Formula, Case, Theory, Remark, In 3d XPS binding energy shift vs. the mean over In atoms in the defect-free film [eV]
amorphous InGaZnO4, "In atom (with a share of the trapped electrons; neighbours O at 2.11, 2.12, 2.19 and 2.36 Å; nearest metal In at 3.07 Å; 1.75 Å from the defect) at an O vacancy (charge 0; the missing O was bonded to 3 In and 1 Ga; nearest metals In at 1.8 Å, In at 2.0 Å, In at 2.2 Å, Ga at 2.4 Å and Ga at 3.3 Å)", LAK ΔSCF on r2SCAN geometries, not checked against measurements; a learned potential made the glass, -0.27
non-crystalline In2O3, "In atom (with a share of the trapped electrons; neighbours O at 2.08, 2.17, 2.22 and 2.25 Å; nearest metal In at 3.04 Å; 1.56 Å from the defect) at an O vacancy (charge 0; the missing O was bonded to 4 In; nearest metals In at 1.6 Å, In at 1.8 Å, In at 2.4 Å, In at 2.5 Å and In at 3.7 Å)", HSE06 ΔSCF on r2SCAN geometries, not checked against measurements; a learned potential made the glass, -0.45
amorphous In-Zn-O with In:Zn = 2:1, "In atom (neighbours O at 2.05, 2.15, 2.17 and 2.24 Å; H at 1.92 Å; nearest metal In at 3.11 Å; 1.92 Å from the defect) at an O vacancy holding one H (charge -1; as H on metal; the missing O was bonded to 3 In; nearest metals In at 2.0 Å, In at 2.0 Å, In at 2.2 Å, In at 3.3 Å and In at 3.8 Å)", r2SCAN ΔSCF, "not checked against measurements; a learned potential made the glass; the structure isn't a minimum in HSE06; it may ionize in a larger cell; metals trap two of the electrons, and in HSE06 such forms are almost never as stable as charge +1; includes a lasting rearrangement of the glass; without the cell's charged background, about 0.2 eV higher per unit of positive charge", 0.06